{"compound": "amorphous InGaZnO4 of low density (5.53 g/cm³)", "system": "O atom (bonded to 1 In, 1 Ga and 1 Zn at 1.81 to 2.16 Å), defect-free, quenched sample 1", "method": "r2SCAN with semicore states", "remark": "such values missed their lab check; a learned potential made the glass; the sign means little, as η is near 1", "C_Q(¹⁷O) [MHz]": -3.42}